Compound; Space group; System; Functional; Calculated bandgap energy [eV]
(100) In2ZnGeN4 surface; I-42m; 11.9 Å thick; hybrid DFT (HSE06); 0.21